hexagonal TaN (tantalum nitride) (space group P-6m2) (WC-type, uniaxial strain perpendicular to (11-20), lateral lattice parameters fixed) was studied in DFT-r2SCAN, where its distance between the Ta-N neighbours that the load stretches most (at 0% tensile strain) equals 2.226 Å, its distance between the Ta-N neighbours that the load stretches most (at 1.2% tensile strain) equals 2.237 Å, its distance between the Ta-N neighbours that the load stretches most (at 3% tensile strain) equals 2.254 Å, its distance between the Ta-N neighbours that the load stretches most (at 6% tensile strain) equals 2.284 Å, its distance between the Ta-N neighbours that the load stretches most (at 9% tensile strain) equals 2.315 Å and its distance between the Ta-N neighbours that the load stretches most (at 12% tensile strain) equals 2.347 Å.